DFT results

When a neutral Al vacancy (V_Al) (next to 3 N) in GaAlNP in P3m1 (relative to the pure elements, supercell of 36 atoms) is calculated with DFT (LDA) (remark: doubtful: it includes the strain energy of another functional's geometry), the energy of formation is 3.57 eV.
When Bi4SeS4Te in Cm is calculated with PBE+D3(BJ), the V/N is 27.3 Å^3/atom.
We ran DFT-PBE on NaLiCu2Se2 in P4mm and found that its Hill shear modulus is 16.19 GPa, its E_VRH is 41.24 GPa, its elastic stiffness coefficient c11 is 91.32 GPa and its elastic stiffness coefficient c12 is 8.48 GPa.
When a film with its surfaces parallel to the (010) planes of ZrO2 (thickness ~10 Å, S replacing the outermost O atoms) is calculated with HSE06@PBE, the computed lowest direct band-gap energy E_dir is 3.695 eV.